## TlAgMnSnBr<sub>6</sub> [R3]
optPBE-vdW results
magnetic moment: 0.5 μB/atom

## LiAg<sub>2</sub>TaSe<sub>4</sub> (lithium silver tantalum selenide) [I-4], ε_[100] = -3%, uniaxial
hybrid DFT (HSE06) results
c: 11.83 Å
ρ<sub>calc</sub>: 5.696 g/cm3
average nearest-neighbour interatomic distance: 2.489 Å
min. Li–1NN distance: 2.557 Å
largest Li–ligand distance in the first coordination shell: 2.558 Å
average transverse strain: 1.215 %

## ordered Hf<sub>0.75</sub>Ti<sub>0.25</sub>O<sub>2</sub> [I-42m]
MS-PBEl results
formation energy from the elements: -3.3 eV/atom

## WRuCoAl intermetallic [Pmmm]
DFT-PBEsol results
ρ<sub>calc</sub>: 11.53 g/cm3
average nearest-neighbour interatomic distance: 2.579 Å
a-axis length: 2.966 Å
b-axis length: 4.221 Å
c: 4.267 Å
average of the 8 shortest interatomic distances from the W site: 2.589 Å

## CdSnAs<sub>2</sub> (cadmium tin arsenide) [Cm], using the HgSnAs<sub>2</sub> cell parameters
hybrid DFT (HSE06) results
computed bandgap energy: 0.0 eV
lab value: unstrained CdSnAs2 (chalcopyrite, I-42d): band gap = 0.26 eV (298 K)

## TiZr<sub>2</sub>C<sub>2</sub> (titanium zirconium carbide) [Immm]
hybrid DFT (HSE06) results
formation energy from the elements: -0.8 eV/atom

## PbGe<sub>3</sub>C<sub>2</sub> [P3m1]
DFT-PBEsol results
formation energy from the elements: 0.8 eV/atom

## Co5In2Ni [R3m], +2% biaxial strain in the (10-10) plane
PET-OMat-S (machine-learned potential) results
E<sub>strain</sub>: 5.398 meV/atom
avg. in-plane stress (+ = tension): 3.111 GPa

## PbWS<sub>2</sub>Se<sub>2</sub> [P-3m1]
r2SCAN+rVV10 results
formation energy from the elements: -0.2 eV/atom

## Ti<sub>4</sub>CoAl<sub>3</sub> intermetallic [Cm], under biaxial strain of +1% in the (001) plane
DFT (r2SCAN) results
average volume per atom: 15 Å³/atom

## Nb9AsO25 [P4/n], +3% uniaxial strain along [110], other dimensions held
DFT-PBEsol results
computed smallest direct gap: 2.243 eV

## CrTi<sub>5</sub>MoN<sub>7</sub> (chromium titanium molybdenum nitride) [R3m]
DFT (r2SCAN) results
electronic density of states near the Fermi level (within about 0.4 eV): 0.423 states/eV per atom
spin polarization ratio near the Fermi energy: 0.21 %
maximum local spin moment: 2.469 μB

## Sr<sub>2</sub>Pd<sub>3</sub>ZnGa<sub>4</sub> intermetallic [P-4m2]
PET-OMat-S (machine-learned potential) results
modulus of rigidity (Hill average): 14.07 GPa
polycrystalline Young's modulus (Hill): 39.57 GPa
C11: 102.0 GPa
C12: 38.60 GPa
C13: 66.62 GPa
C33: 84.95 GPa

## Ti<sub>6</sub>Nb<sub>3</sub>FeRu<sub>2</sub> intermetallic [Cmmm]
DFT (r2SCAN) results
largest Ru–ligand distance in the first coordination shell: 2.659 Å

## SiCl<sub>2</sub>F<sub>3</sub>I [Cmce], P = 0.5 GPa
HSE12s+SOC results
computed bandgap energy: 3.5 eV

## orthorhombic SiS<sub>2</sub> [Ibam], under biaxial strain of -1.5% in the (010) plane
RS-DDH results
computed bandgap energy: 4.7 eV